Calculated properties

ferroelectric orthorhombic (Pca2_1) Hf0.5Zr0.5O2(001) sandwiched between short-circuited Si-terminated CoSi2(001) electrodes, 8 cation planes thick, ordered alloy, fluorite-type CoSi2 strained to fit the film, abrupt single-domain model, polarization counted from cubic fluorite, with 1/2 N added for each outermost cation at its top interface, polarized away from the top interface, at the interface that the polarization points toward by r2SCAN+rVV10 (remark: not checked against measurements; the electrode is strained by up to 5.1%) => interfacial Zr–Si contact density (Zr in the film, Si in the electrode) 15.1 per nm², shortest Zr(film)–Si(electrode) distance 2.81 Å, interatomic distance averaged over Zr(film)···Si(electrode) contacts 2.92 Å